Calculated properties

tetragonal CaMn2GeN4 in I-42m, tetragonal by r2SCAN+U → calculated smallest direct gap 0.06 eV
monoclinic LiSr3MoO6 in C2/c, monoclinic by hybrid DFT (HSE06) → calculated smallest direct gap 1.47 eV
Ba2Bi2OSe4 in Pnma by DFT (r2SCAN) → calculated smallest direct gap 1.53 eV
monoclinic Cu3In2O6 in C2/m, monoclinic by hybrid DFT (HSE06) → calculated smallest direct gap 2.92 eV, theoretical density 6.42 g/cm^3, energy relative to the most stable decomposition products 82 meV atom⁻¹
tetragonal BiIn2Te4 in I4/m, tetragonal by hybrid DFT (HSE06) → calculated smallest direct gap 1.27 eV
triclinic Li21Mg6Mn5N20 in P1, triclinic by r2SCANh → calculated smallest direct gap 0.44 eV, theoretical density 2.71 g/cm^3, energy relative to the most stable decomposition products 61 meV atom⁻¹
tetragonal Sn2GeO6 in P4222, tetragonal by r2SCAN+rVV10 → calculated smallest direct gap 1.70 eV
monoclinic TaWO5 in C2/c, monoclinic by r2SCAN+U → calculated smallest direct gap 1.87 eV
triclinic FeCN4H7S in P-1, triclinic by hybrid DFT (HSE06) → calculated smallest direct gap 2.99 eV
orthorhombic GaHfSbO6 in Pnc2, orthorhombic by r2SCAN+rVV10 → calculated smallest direct gap 3.43 eV
orthorhombic CrVTe4 in Pnma, orthorhombic by r2SCAN+rVV10 → calculated smallest direct gap 0.30 eV
tetragonal SrAu2S2 in I41/amd, tetragonal by hybrid DFT (HSE06) → calculated smallest direct gap 2.58 eV
monoclinic Sc2SbTe5 in C2/m, monoclinic by r2SCAN+rVV10 → calculated smallest direct gap 0.90 eV
trigonal Na2TeI6 in P312, trigonal by hybrid DFT (HSE06) → calculated smallest direct gap 2.67 eV, calculated band gap in the presence of spin-orbit coupling 2.12 eV
rhombohedral Zn3Si5P6 in R3, rhombohedral by LAK → calculated smallest direct gap 2.42 eV
orthorhombic Ca2AuO3 in Pmmm, orthorhombic, spin polarisation off by DFT (r2SCAN) → calculated smallest direct gap 0.88 eV